Ni2Y4SiGe3 in No. 8 by r²SCAN (remark: doubtful: it includes the strain energy of another functional's geometry) → ΔH_mix relative to Y2NiSi2 (C2/m) and Y2NiGe2 (C2/m) 6.722 meV per atom
Ni2Y4Si3Ge in No. 8 by WC (remark: doubtful: it includes the strain energy of another functional's geometry) → ΔH_mix relative to Y2NiSi2 (C2/m) and Y2NiGe2 (C2/m) 7.204 meV per atom